Simulation summary

Task: estimate the rev-vdW-DF2 result for cyclo[CH(SiH2)CHCHCHCH] adsorbed on Mo/Si-terminated tetragonal MoSi2(110).
Answer: shortest bond from adsorbate Si to surface Si 2.40 Å, shortest bond from adsorbate Si to surface Mo 2.55 Å, shortest bond from adsorbate H to surface Mo 1.88 Å, shortest bond from adsorbate C to surface Mo 2.35 Å, shortest bond from adsorbate C to surface Si 1.96 Å and longest Si-H bond length within the adsorbate 1.66 Å